Calculated properties

We ran DFT (r2SCAN) on thorium hexaboride [Pm$\bar{3}$m] and found that its plasma frequency is 6.58 eV, its rms electron group velocity at E$_{F}$ is 9.02 ×10⁵ m/s and its interconnect figure of merit ρλ is 10.5 ×10⁻¹⁶ Ω m².